gaseous Si(OH)(OtBu)2⁻, singlet, anion of: bis(tert-butoxo)(hydroxo)silicon by ωB97X-D3(BJ) → ZPE 7.247 eV
gaseous Et2S⁺, doublet, cation of: diethyl sulfide by ωB97X-D3(BJ) → ZPE 3.609 eV
gaseous StBu⁺, singlet, rearranged, cation of: tert-butanethiyl radical by ωB97X-D3(BJ) → ZPE 3.298 eV
gaseous SnOI⁺, singlet, rearranged, cation of: iodooxotin by ωB97X-D3(BJ) → ZPE 0.084 eV
gaseous Nb(NMe2)3, name: tris(dimethylamido)niobium by ωB97X-D3(BJ) → ZPE 6.671 eV
gaseous AsO2I⁺, doublet, cation of: iododioxoarsenic by ωB97X-D3(BJ) → ZPE 0.165 eV
gaseous Hf(NEtMe)2, name: bis(ethylmethylamido)hafnium by ωB97X-D3(BJ) → ZPE 6.025 eV
gaseous HfCl3(O2CH), name: trichloro(formato)hafnium by ωB97X-D3(BJ) → ZPE 0.751 eV, harmonic wavenumber of the lowest-frequency vibration 38 cm^-1, highest harmonic frequency ω_max 3129 cm^-1
gaseous LaCl3(SMe2), name: trichloro(dimethyl sulfide)lanthanum by ωB97X-D3(BJ) → ZPE 2.197 eV
gaseous HfI, name: hafnium monoiodide by ωB97X-D3(BJ) → ZPE 0.013 eV, harmonic frequency ωe 213 cm^-1
gaseous Ba(OH)2, name: dihydroxobarium by ωB97X-D3(BJ) → ZPE 0.654 eV, harmonic wavenumber of the lowest-frequency vibration 76 cm^-1, highest harmonic frequency ω_max 3945 cm^-1
gaseous GeMe(OH)2⁺, singlet, cation of: dihydroxo(methyl)germanium by ωB97X-D3(BJ) → ZPE 1.774 eV
gaseous IrCp(PF3)⁻, doublet, anion of: (cyclopentadienyl)(trifluorophosphine)iridium by ωB97X-D3(BJ) → ZPE 2.532 eV
gaseous Zr(NH2)3⁺, singlet, cation of: triamidozirconium by ωB97X-D3(BJ) → ZPE 2.057 eV
gaseous BMe2(NSi2H6)⁺, doublet, cation of: (disilylamino)dimethylborane by ωB97X-D3(BJ) → ZPE 3.637 eV
gaseous Ta(NEtMe)2⁻, triplet, anion of: bis(ethylmethylamido)tantalum by ωB97X-D3(BJ) (remark: a ground state's spin is unsure) → ZPE 5.947 eV